In₂AlAs₂Sb in P3m1, cell parameters taken from In₂AlP₂Sb by HSE06 (remark: without LO-TO splitting) → top zone-centre optical mode 347 cm⁻¹
Ag₃Al₅ in Fmm2 by HSE06 → calculated electronic band gap 0.00 eV
ScAl2N3 in I-4m2, +2% uniaxial strain along [001] by r²SCAN → volume per atom 11.8 A^3/atom
MgIn₂SiO₆ in R-3 by r2SCAN+D3(BJ) (remark: without LO-TO splitting) → top zone-centre optical mode 753 cm⁻¹
TaNbPd₁₀ in C2/m by r²SCAN → lowest q = 0 optical phonon frequency ν_opt (minus sign if imaginary) 71.84 cm⁻¹
Ti₃N₂O₃ in Cmcm by PBEsol (remark: without LO-TO splitting) → top zone-centre optical mode 727 cm⁻¹
Cs2MgH4 in I4/mmm by HSE06 (remark: without LO-TO splitting) → top zone-centre optical mode 1036 cm⁻¹
CeAgO in P4/nmm by HSE06 → total magnetic moment per atom 0.32 μB per atom